Computed values

- MgMnTe2 [P-4m2]: r2SCAN+U volumetric mass density 4.17 g/cc, energy above the lowest-energy combination of other phases 0 meV per atom
- zirconium titanium germanide Zr$_{2}$Ti$_{3}$Ge$_{4}$ [Pnma], (031) facet: r²SCAN electron work function 4.21 eV
- Sc$_{4}$SeS$_{4}$ [C2/m]: r²SCAN volume 20.3 Å³ per atom
- Th3Pd12Hg [Im-3m]: r²SCAN incompressibility 148 GPa
- CuHg2GaS4 [I-4], (102) surface: HSE06, as a correction to r2SCAN+rVV10 HSE06 ionisation potential (IP) 5.99 eV, HSE06 electron affinity of the most stable surface 4.97 eV
- erbium copper antimonide Er$_{2}$CuSb$_{4}$ [P$\bar{4}$m2]: r²SCAN enthalpy of formation -0.75 eV/atom
- CoGeNa2O4 [Pc, no. 7], neutral point defect V_{O}, O-rich limit: r2SCAN+U formation enthalpy 4.24 eV
- cesium silver scandium chloride Cs$_{2}$AgScCl$_{6}$ [Fm$\bar{3}$m]: HSE calculated direct gap E$_{g}$^dir 4.92 eV, calculated energy gap including spin-orbit interaction 4.86 eV